DFT results

## gas-phase ion-pair formation e⁻ + Ni(OH)(hfac) → Ni(OH)⁺ + hfac⁻ + e⁻, hfac: hexafluoroacetylacetonato
PBE0-D3(BJ)//ωB97X-D3(BJ) results
remark: not checked against measurements
thermodynamic threshold (T = 0 K): 8.72 eV

## Cp adsorbed on Ir(100)
rev-vdW-DF2 results
remark: this method missed its lab check
formation energy relative to CH4(g) and H2(g): 2.88 eV

## Si(100) 2×1 with both atoms of every dimer bearing one Cl, etch step (*Si)2(*SiCl)SiCl + Cl(g) → (*Si)(*SiCl)SiCl2 + *Si (Cl• breaking the Si-Si back bond; doped with P; P in place of a subsurface Si, two bonds from the site), 1.18 nm² cell
r2SCAN+rVV10 results
remark: not checked against measurements; the radical is already chemically bound; without the halogen atom's spin-orbit coupling
energy of adsorption before the reaction step (negative if bound): -2.59 eV

## Cr dissolved interstitially in amorphous silicon nitride SiN:H with 20% H, charge 0, mean over cells' lowest sites
HSE06 on r2SCAN geometries results
remark: not checked against measurements; the glass is a bond-switching model; the guest binds to a flaw of the glass in some cells
E_sol vs. isolated Cr atom: -2.38 eV

## clean (2×2)-reconstructed InN(000-1) with indium adatoms, reaction H2(g) → H* + H* (dissociative adsorption; H goes to the N rest atom and H to the In adatom) at an adatom and the nearest rest atom (bare In and bare N), 1.30 nm² cell
transition-state theory on RPBE//r2SCAN+rVV10 results
remark: r2SCAN+rVV10 missed its lab check on barriers
log10 of the reaction rate per free site in s⁻¹ from the gas at 1 Torr and 400 °C: 0.8
log10 of the reaction rate per free site in s⁻¹ from the gas at 1 Torr and 550 °C: 1.3
log10 of the reaction rate per free site in s⁻¹ from the gas at 1 Torr and 700 °C: 1.7

## AlCl3(ads) on (Al,Rh)-terminated RhAl(110) with PF3(ads) already present at 3.0 nm⁻², 1.01 nm² cell
rev-vdW-DF2 results
remark: this method missed its lab check on clean surfaces
binding energy to the surface (negative if bound): -1.88 eV

## nitrogen on the oxygen site near the interface of a-SiO2 on a-InGaZnO4, 3.0 Å into the amorphous InGaZnO4 from interface 1, at a site bonded to 1 Ga + 1 In + 2 Zn
HSE06 hybrid DFT results
remark: one site in one model
total spin magnetisation in charge state +5: 0.00 μ_B
shortest bond length of the N atom, to O, charge state +5: 1.218 Å
IAO charge of the N atom, charge state +5: 0.34 e

## borophosphosilicate glass with three B and two P to 14 Si (modelled as Si28B6P4O75), reaction Si-O + HBr → Si-Br + H-O of one molecule with one Si-O bond, at one 1.62 Å bond picked for a low transition state, with the attacked Si bonded to 4 O, and the leaving O to 2 Si at an angle of 137° to the bond
transition-state theory on r2SCAN+rVV10 results
remark: not checked against measurements; the glass is a bond-switching model; may be several orders of magnitude too high; rough, as the saddle's unstable mode wasn't resolved; no tunnelling or back reaction
log10 of the reaction rate constant k in s⁻¹ at 25 °C, starting from the molecular precursor state beside the bond: -12.2
log10 per-bond rate (s⁻¹, equilibrated with 1 bar of gas, 25 °C): -12.7

## hydroxylated wurtzite ZnO(0001) surface with 5.6 OH per nm² in bridge sites, C atom (in C4H10Ga; bonded to 3 H and C; one of 2 alike) of reacted GaEt3 (split into C4H10Ga (on O) and C2H5 (on Zn)), coverage 0.92 per nm²
r2SCAN ΔSCF on r2SCAN+rVV10 geometries results
remark: its lab check passed, but had no case like this; the slab has an unscreened polarization field; the slab's own field lowers the top's lines by roughly 0.2 eV against the substrate's; other products may be lower
E_B(C 1s) (adsorbate-free surface E_vac = 0, calibrated to one experimental line): 287.94 eV

## Al3Sc (scandium trialuminide) in Pm-3m, #221, L12 structure, in shear on (110) along [001], other stresses relaxed
r2SCAN meta-GGA results
remark: past the first instability in r2SCAN
strain normal to the shear plane at 24.5% shear strain: 3.3 %
strain normal to the shear plane at 28% shear strain: 4.4 %
strain normal to the shear plane at 31.5% shear strain: 5.9 %
strain normal to the shear plane at 35% shear strain: 8.0 %
strain normal to the shear plane at 38.5% shear strain: 11.2 %

## bare GaN(10-10), ordered monolayer of the thiol C11H25NS (R-SH → RS* + H*, R = 11-aminoundecyl, H* on a surface anion), 4.06 molecules per nm², 2 per cell
rev-vdW-DF2 results
remark: this kind of calculation missed its lab check
monolayer height, measured from the uncoated surface's highest atom to the molecules' highest atom with H omitted: 12.7 Å

## amorphous phase of In-Ga-Zn-O with 3:1:1 cation stoichiometry, Ga atom (with a share of the trapped electrons; neighbours O at 1.92, 1.94 and 2.04 Å; nearest metal In at 2.76 Å; 1.43 Å from the defect) at an O vacancy with one H 2.8 Å away (charge -1; as H on metal; the missing O was bonded to 3 In and 1 Ga; the metals nearest to the vacant site are Ga at 1.4 Å, In at 2.0 Å, In at 2.5 Å, In at 3.6 Å and Ga at 3.9 Å)
r2SCAN ΔSCF results
remark: not checked against measurements; a learned potential made the glass; metals trap two of the electrons, and in HSE06 such forms are almost never as stable as charge +1; without the cell's charged background, about 0.2 eV higher per unit of positive charge
core-electron binding energy shift ΔCEBE of Ga 2p from the Ga mean in the defect-free film: -0.05 eV

## the reaction Rh(cod)(Cp)* → Rh(cyclo[CH2CH2CHCHCH2CHCHCH])(Cp)* + H* on Rh(211) precovered with 11.2 H per nm², 1.78 nm² cell, cod: 1,5-cyclooctadiene
r2SCAN+rVV10//rev-vdW-DF2 results
remark: the same calculation in rev-vdW-DF2 missed its lab check on clean surfaces' barriers; the barrier may be too high, as the path starts above the reactants' lowest state; the slab's lower magnetic state isn't used
TS energy vs. gas-phase reactant: -2.50 eV
change in transition-state energy from the clean surface, with both energies relative to the gas: 0.82 eV

## regular Si-Si bond with added O near the interface of Si4O5N2 on Si(001), 0.1 Å into the amorphous Si4O5N2 from interface 2
r2SCAN meta-GGA results
remark: one site in one model; a lower state of another sort isn't counted; the defect moves or rebonds away from this site; not checked against measurements
defect passivation energy with chemical potentials set by O2 molecules (Fermi energy at Si midgap, negative if exothermic): -3.50 eV
passivation reaction energy (negative if exothermic) from H2O, releasing H2, Fermi level at mid-gap of Si: -1.02 eV

## WCl5 adsorbed on an amorphous Al2O3 surface carrying 7.2 F per nm², coverage 0.90 per nm², intact
r2SCAN+rVV10 results
remark: partly dissociated, with a bond stretched by over 18%; one small patch, and a learned potential made the glass; the surface is metastable, as it has a lower form; a bond of the surface opens
shortest interfacial Cl-Al bond, adsorbate Cl to substrate Al: 2.12 Å
shortest interfacial W-O bond, adsorbate W to substrate O: 1.77 Å
largest Δr(W–Cl) upon adsorption: 0.497 Å

## isolated Pd adatom on clean anatase TiO2(101)
HSE06//r2SCAN+rVV10 results
remark: the same calculation in r2SCAN+rVV10 missed its lab check on barriers
lowest hopping diffusion barrier: 0.020 eV
adatom migration barrier for hopping in the second most favorable direction: 0.020 eV